Computed values

formula & space group & system & functional & remark & result \\
\hline
Pb6ZnS7 & R-3m & - & MACE-MPA-0 (machine-learned potential) & without LO-TO splitting & highest phonon wavenumber at q = 0 (without LO–TO splitting) 272 cm^-1 \\
YGaN2 & R-3m & - & PET-OMAD-S+D3(BJ) (machine-learned potential) & - & softest optical mode frequency at q = 0 (negative if unstable) 106.5 cm^-1 \\
Ge$_{2}$SSe & - & two-dimensional (2D) nanosheet & DFT (PBE) & - & IP 4.67 eV \\
orthorhombic PbSi$_{4}$C$_{4}$Sn & Imm2, No. 44 & - & MACE-MPA-0 (machine-learned potential) & - & bulk elastic modulus 135 GPa \\
rhombohedral TiCrCSi & R3m, No. 160 & at the lattice parameters of TiMoCSi & DFT (r2SCAN) & - & near-Fermi-level density of states (DOS, window half-width ≈ 0.2 eV) 0.836 states/eV per atom; mean Fermi velocity ⟨v$_{F}$⟩ 2.478 10⁵ m/s \\
rhombohedral HgZnS$_{2}$ & R3m, No. 160 & - & revTPSS & - & V/N 22.6 Å³ per atom \\
TiSiO4 & Cmmm & - & SevenNet-0 (machine-learned potential) & - & modulus of rigidity (Hill average) 136.3 GPa; polycrystalline Young's modulus (Hill) 343.6 GPa; ν$_{VRH}$ 0.261; aggregate compressional wave velocity V$_{P}$ 10.07 km s⁻¹; polycrystalline shear wave velocity 5.728 km s⁻¹; Θ$_{D}$ (elastic) 900.6 K \\
Ga$_{2}$Se$_{2}$Te & - & two-dimensional (2D) nanosheet & DFT (PBE) & - & near-Fermi-level density of states (DOS, window half-width ≈ 0.2 eV) 0.267 states/eV per atom \\